{"compound": "eta2-AlCu", "system": "Zn_Cu defect (site 2 of 3), doped with 6.67% zinc", "method": "optB88-vdW", "density of states within about 0.4 eV of the Fermi level [states/eV per atom]": 0.217}
{"compound": "NbTaTi2Si4", "space_group": "Pmmm", "method": "r2SCAN", "density of states within about 0.4 eV of the Fermi level [states/eV per atom]": 0.454}
{"compound": "Ga4Ru3", "space_group": "P-1, no. 2", "system": "neutral V_Ru defect (10-fold site), supercell size: 35 atoms", "method": "PBEsol", "density of states within about 0.4 eV of the Fermi level [states/eV per atom]": 0.691}
{"compound": "Ti5V3Si8", "space_group": "Cmmm", "system": "neutral Ti vacancy (site 1 of 3), 32-atom cell", "method": "SCAN", "density of states within about 0.4 eV of the Fermi level [states/eV per atom]": 0.626}